When Zr3Ru2WSi3 (space group Amm2) is calculated with r2SCAN (remark: doubtful: it includes the strain energy of another functional's geometry), the formation energy is -0.9 eV per atom.

We ran PBE on CdMgHg2STe3 (space group Pm) and found that its formation energy is -0.4 eV per atom.

We ran r2SCAN on PdNiInSb (space group Pmn21) and found that its formation energy is -0.3 eV per atom.

We ran LDA on a two-dimensional (2D) nanosheet of Sb2S3 (space group C2/m) (1L nanosheet) and found that its formation energy is -0.3 eV per atom.

We ran MACE-MPA-0 (machine-learned potential) on NiRh2Te4 (space group Cm) and found that its formation energy is -0.4 eV per atom.

When ordered Ga0.75Al0.25P0.5As0.5 (space group R3m) is calculated with PET-OMat-S (machine-learned potential), the formation energy is -0.4 eV per atom.

We ran r2SCAN on a two-dimensional (2D) nanosheet of molybdomenite (PbSeO3) (1L nanosheet) (remark: doubtful: it includes the strain energy of another functional's geometry) and found that its formation energy is -1.1 eV per atom.

When Nb6SnPb (space group Pm-3) is calculated with MACE-MPA-0 (machine-learned potential), the formation energy is -0.1 eV per atom.